amorphous SiO$_{2}$ with a surface OH density of 4.1 nm⁻², band of the bend of OH bonded to Si (mixed with the Si-O stretch of OH bonded to Si; motion of the slab's own bonds; the higher in wavenumber of 2 such; one mode per cell) at the reacting site after the step O-H* + O-SiMe2(NMe2)* → (O)2SiMe2* + HNMe2 (earlier: SiMe2(NMe2)2 binds at O-H and loses NMe2 as HNMe2), cell covering 1.5 square nanometres by DFT (PBEsol) (remark: not checked against measurements; one small patch, and a learned potential made the glass; the product may have lower forms; rough, from few k-points) -> I$_{IR}$ per cell (in-plane, x + y) 79 km/mol
OH/H-terminated Si(100)-(2×1) (one of each per dimer, all OH on the same side of the dimer row), band of the bend of OH bonded to Hf and Si (one mode per cell) at the reacting site after the step O-H* + HfCl4 → O-HfCl3* + HCl, cell covering 1.2 square nanometres by DFT (PBEsol) (remark: not checked against measurements; the product may have lower forms; rough, from few k-points) -> I$_{IR}$ per cell (in-plane, x + y) 190 km/mol